Calculated properties

compound & space group & system & functional & remark & work function [eV] \\
\hline
LaFe2Si & - & slab model of the (11-20) surface, thickness t ≈ 8 Å (ordered-cell indices) & HSE06 & doubtful & 3.37 \\
(100) tetragonal GdCr2Si2 surface & I4/mmm & film thickness 3.8 Å & r²SCAN & doubtful & 3.91 \\
Mg4AgGa5 & P4/mmm & (101) surface, 8.9 Å film & LDA & doubtful: the cells may differ in a second way, such as a distortion that only some of them made, so their differences needn't come from the stated change & 4.09 \\
SrMg2Rh & R3m & (11-20) surface, 6.9 Å film & GGA-PBEsol & - & 2.99 \\
(11-20) rhombohedral IrRh2Pt surface & R-3m & film thickness 6.8 Å & r²SCAN & - & 4.74 \\
SnSeTe & - & two-dimensional crystal & LDA & doubtful & 5.71 \\
(10-10) trigonal Ni3Au2CuSn6 surface & P-3m1 & film thickness 10.6 Å & r²SCAN & - & 4.49 \\
YIr2O6 & - & (11-20) film, about 10 Å thick (on the ordered crystal's own axes), with N for the outermost O & HSE06 & - & 6.28 \\